Simulation summary

With HSE06, we obtain for Al on Ga's site next to Zn on Ga's site in wurtzite GaN (P63mc) (charge 0, spin 1/2, about C1 symmetry, nucleus: Ga with 4 N at 1.93 to 1.96 Å, 1.95 Å from the atom with the most spin, the 3rd highest in isotropic coupling's size of 3 such) (remark: the isotropic part lacks core polarization) an A_iso(⁶⁹Ga) of -89.0 MHz and a ⁶⁹Ga anisotropic hyperfine parameter b (A∥ = a + 2b) of 1.49 MHz.